Within r²SCAN+rVV10, a gold dopant on a molybdenum site in alpha-MoO3 (Pnma, No. 62) is found to have a distance from the Au atom to its nearest neighbour, O (charge -3) of 1.95 Å, a displacement of the Au atom from the lattice site (charge -3) of 0.19 Å, a distance from the Au atom to its nearest neighbour, O (charge -4) of 2.03 Å, a displacement of the Au atom from the lattice site (charge -4) of 0.08 Å, a distance from the Au atom to its nearest neighbour, O (charge -5) of 2.00 Å and a displacement of the Au atom from the lattice site (charge -5) of 1.00 Å.